## C12H11ClO (Cc, No. 9)
r2SCAN+rVV10 results
shear elastic modulus: 7.0 GPa
Young's modulus: 17.8 GPa
Poisson's ratio: 0.27
ρ: 1.48 g cm⁻³
modulus of hydrostatic compression: 12.6 GPa
Ranganathan–Ostoja-Starzewski anisotropy index: 2.5

## CaPO3 (P2_1/c, No. 14)
r2SCAN meta-GGA results
11 component of the elastic stiffness tensor in Voigt notation: 122 GPa
12 component of the elastic stiffness tensor in Voigt notation: 14.9 GPa
13 component of the elastic stiffness tensor in Voigt notation: 14.4 GPa
22 component of the elastic stiffness tensor in Voigt notation: 32.4 GPa
23 component of the elastic stiffness tensor in Voigt notation: 31.9 GPa
33 component of the elastic stiffness tensor in Voigt notation: 70.5 GPa